[LDA] D022 vanadium trialuminide (I4/mmm), chromium incorporated on the vanadium sublattice, 11.1% Cr doping: density of states within about 0.4 eV of the Fermi energy = 0.322 states/eV per atom, spin polarisation in the vicinity of the Fermi level = 10.81 %, total magnetic moment per cell = 0.610 μB, largest atomic spin magnetic moment = 0.952 μB
[optB88-vdW] Pt-Ag compound Pt₂Ag (P3), neutral platinum on the silver site (next to 3 Ag and 9 Pt), 36-atom simulation cell: density of states within about 0.4 eV of the Fermi energy = 0.922 states/eV per atom
[r2SCAN] Bi₂GaZr₃TaHf₂ (Amm2): density of states within about 0.4 eV of the Fermi energy = 0.567 states/eV per atom
[HSE12s] CuAlGe (copper aluminum germanide) (F4̄3m), neutral copper on the germanium site, 24-atom simulation cell: density of states within about 0.4 eV of the Fermi energy = 0.238 states/eV per atom
[r2SCAN] HfRh₃Ge₂ (hafnium rhodium germanide) (P6₃/mmc), tantalum incorporated on the hafnium sublattice, 1/6 substitution: density of states within about 0.4 eV of the Fermi energy = 0.322 states/eV per atom
[PBEsol] K₂AuBr₄ (potassium gold bromide) (P4/mmm), neutral gold on the bromine site, 28-atom simulation cell: density of states within about 0.4 eV of the Fermi energy = 0.171 states/eV per atom
[MS-PBEl] Hf-Ni-Au-Al compound HfNiAuAl (P3̄m1), neutral vacant aluminum site (next to 6 Ni), 32-atom simulation cell: density of states within about 0.4 eV of the Fermi energy = 0.476 states/eV per atom
[HSE06] Ba-Ag compound Ba₃Ag₈ (Immm): density of states within about 0.4 eV of the Fermi energy = 0.332 states/eV per atom